Crystal & Space group & Case & Theory & Result \\
\hline
Mo4MgGeC2 & P-6m2 & - & GGA-PBEsol & lowest zone-center optical phonon frequency (negative if imaginary) 77.74 cm-1; basal-plane resistivity due to electron-phonon scattering at 300 K 22.16 μΩ-cm; c-axis electron-phonon resistivity at 300 K 247.7 μΩ-cm; electron-phonon coupling parameter 0.548; electron mean free path at 300 K 4.015 nm \\
MoS₅Se₃W₃ & No. 156 & +1.6% uniaxial strain along [11-20], other dimensions held & CHGNet 0.3.0+D3(BJ) (machine-learned potential) & lowest zone-center optical phonon frequency (negative if imaginary) 11.83 cm-1 \\